According to r2SCAN, trigonal MnFeGe (P-3m1) (remark: not an altermagnet, but too close in energy to one to be ranked) has a spin polarisation of a current along its best direction of 0.00 %, a largest altermagnetic splitting of 0.00 eV and a mean altermagnetic splitting of 0.000 eV.
At the r²SCAN+U level, orthorhombic LiZn2CoMn2O8 (P212121) shows a bulk modulus of 163 GPa.
At the r²SCAN+D4 level, cubic AuGeSb (P213) shows a bulk modulus of 90 GPa.
At the r2SCAN level, a (010)-oriented orthorhombic Ti2VGa surface (Cmcm) shows a surface energy of 2.0 J/m².
According to r2SCAN, tetragonal FeNi5Ge2 (I41/amd) has a magnetic moment of 0.4 μB per atom.
At the r2SCAN level, orthorhombic Mn2Fe3Ge3 (Cmcm) shows a density of 7.74 g/cm³, an energy above competing phases of 59 meV/atom, a cohesive energy of 4.08 eV/atom and a states at Fermi level of 0.43 per eV per atom.
According to PBEsol+DMFT at 600 K with a fixed double counting, tetragonal LuYCo2C2 (P-4m2) (double counting: fixed, bands: pbesol, kelvin: 600) has a magnetic ions' share of the states at the poorer edge of the gap by DMFT, taken as 0 if there is no gap or a wide band sets it of 0.00 %.
According to r2SCAN, trigonal CaSc2GaZrN5 (P3m1) has a shear modulus of 123 GPa and a Young's modulus of 302 GPa.